First-principles data

r2SCAN, against HSE06's band edges predicts that the point defect Te_N in MoN₂ (molybdenum dinitride) [P6̄m2] has a donor level below the CBM of 0.06 eV and a depth of the defect's deepest level from the nearer band edge of 0.06 eV.

r2SCAN, against HSE06's band edges gives the point defect Al_Si in ordered Mg₀.₅Cd₀.₅SiP₂ [I4̄] a donor level below the CBM of 1.84 eV, an acceptor level above the VBM of 0.27 eV and a depth of the defect's deepest level from the nearer band edge of 0.27 eV.

r2SCAN+rVV10, against HSE06's band edges predicts that the point defect Fe_Si in CdI2-type silicon disulfide [P3̄m1] has a donor level below the CBM of 1.92 eV, an acceptor level above the VBM of 1.23 eV and a depth of the defect's deepest level from the nearer band edge of 0.99 eV.

r2SCAN+rVV10, against HSE06's band edges predicts that the point defect Asᵢ in Ga₇Te₁₀ [R32] has a donor level below the CBM of 0.86 eV, an acceptor level above the VBM of 0.73 eV and a depth of the defect's deepest level from the nearer band edge of 0.73 eV.

r2SCAN, against HSE06's band edges predicts that Zn on In's site in InS [Pnnm] has a donor level below the CBM of 1.58 eV, an acceptor level above the VBM of 0.62 eV, a depth of the defect's deepest level from the nearer band edge of 0.62 eV, a photon energy ħω_max at the maximum of the defect emission band of 0.83 eV and a classical energy barrier to non-radiative capture at the defect of 0.22 eV.

r2SCAN, against HSE06's band edges gives Fe on Si's site in CaSiP2 [P41212] a donor level below the CBM of 1.46 eV, an acceptor level above the VBM of 0.91 eV and a depth of the defect's deepest level from the nearer band edge of 0.81 eV.

r2SCAN, against HSE06's band edges gives the point defect Clᵢ in CdTe (cadmium telluride) a donor level below the CBM of 0.84 eV, an acceptor level above the VBM of 0.67 eV and a depth of the defect's deepest level from the nearer band edge of 0.67 eV.

r2SCAN, against HSE06's band edges predicts that interstitial Au in Sr5Ga6O14 [P21/c] has a donor level below the CBM of 1.21 eV, a depth of the defect's deepest level from the nearer band edge of 1.21 eV and an acceptor level above the VBM of 3.55 eV.

r2SCAN, against HSE06's band edges predicts that interstitial As in Si2BAs [I-42d] has a donor level below the CBM of 0.04 eV and a depth of the defect's deepest level from the nearer band edge of 0.04 eV.

r2SCAN, against HSE06's band edges predicts that the point defect Coᵢ in Cu₃Ag₃P₂S₈ [P1] has a donor level below the CBM of 1.45 eV, an acceptor level above the VBM of 1.94 eV and a depth of the defect's deepest level from the nearer band edge of 0.89 eV.

a hydrogen-like model (on r2SCAN's band mass) gives the point defect Alᵢ in ordered Sc₀.₂₅Ga₀.₇₅N [Cm] (remark: a hydrogen-like estimate) a donor level below the CBM of 0.03 eV.

a hydrogen-like model (on r2SCAN's band mass) gives the point defect Pᵢ in ordered In₀.₇₅Ga₁.₂₅O₃ [Ia3̄d] (remark: a hydrogen-like estimate) a donor level below the CBM of 0.01 eV.

r2SCAN, against HSE06's band edges gives the point defect Cuᵢ in SnZr₃O₈ [P4̄3m] a donor level below the CBM of 0.71 eV, a depth of the defect's deepest level from the nearer band edge of 1.99 eV and an acceptor level above the VBM of 5.06 eV.

a hydrogen-like model (on r2SCAN's band mass) predicts that the point defect Naᵢ in InZn₃AgS₅ [P1] (remark: a hydrogen-like estimate) has a donor level below the CBM of 0.03 eV and a depth of the defect's deepest level from the nearer band edge of 0.03 eV.

r2SCAN, against HSE06's band edges gives the point defect Sᵢ in Ag₂GeO₃ (silver metagermanate) [P2₁2₁2₁] a donor level below the CBM of 0.65 eV and a depth of the defect's deepest level from the nearer band edge of 0.65 eV.

r2SCAN, against HSE06's band edges predicts that the point defect Zr_Ta in calciotantite (Ta₄CaO₁₁) has a donor level below the CBM of 3.79 eV, a depth of the defect's deepest level from the nearer band edge of 1.32 eV and an acceptor level above the VBM of 1.32 eV.

r2SCAN, against HSE06's band edges gives interstitial F in HfTiO4 [P21212] a donor level below the CBM of 2.32 eV, a depth of the defect's deepest level from the nearer band edge of 2.02 eV and an acceptor level above the VBM of 2.02 eV.

r2SCAN, against HSE06's band edges predicts that the point defect As_N in MgB₉N [R3̄m] has a donor level below the CBM of 2.19 eV, a depth of the defect's deepest level from the nearer band edge of 0.18 eV, a photon energy ħω_max at the maximum of the defect emission band of 1.68 eV and a classical energy barrier to non-radiative capture at the defect of 1.39 eV.

r2SCAN, against HSE06's band edges predicts that Ni on Al's site in GaAl7N8 [Cm] has a donor level below the CBM of 4.48 eV, an acceptor level above the VBM of 2.59 eV, a depth of the defect's deepest level from the nearer band edge of 2.59 eV, a photon energy ħω_max at the maximum of the defect emission band of 2.03 eV and a classical energy barrier to non-radiative capture at the defect of 1.69 eV.

a hydrogen-like model (on r2SCAN's band mass) gives the point defect Alᵢ in BaSiO₃ (barium metasilicate) [R3̄m] (remark: a hydrogen-like estimate) a donor level below the CBM of 0.01 eV.

r2SCAN, against HSE06's band edges predicts that Al on Mo's site in Zn2Mo3O8 [P63mc] has a donor level below the CBM of 1.79 eV, an acceptor level above the VBM of 1.96 eV, a depth of the defect's deepest level from the nearer band edge of 1.13 eV, a photon energy ħω_max at the maximum of the defect emission band of 1.31 eV and a classical energy barrier to non-radiative capture at the defect of 0.67 eV.

r2SCAN, against HSE06's band edges gives the point defect Cu_Bi in Bi₂Ba₂O₅ [P2₁/c] a donor level below the CBM of 2.29 eV, an acceptor level above the VBM of 1.07 eV and a depth of the defect's deepest level from the nearer band edge of 1.42 eV.

r2SCAN, against HSE06's band edges predicts that the point defect Alᵢ in Lu₂Hf₂O₇ (lutetium hafnate) [C2/m] has a donor level below the CBM of 0.74 eV, an acceptor level above the VBM of 5.03 eV and a depth of the defect's deepest level from the nearer band edge of 1.72 eV.

r2SCAN, against HSE06's band edges gives the point defect Cr_Si in Zn₂SiO₄ (zinc silicate) [Pbca] a donor level below the CBM of 2.22 eV and a depth of the defect's deepest level from the nearer band edge of 2.22 eV.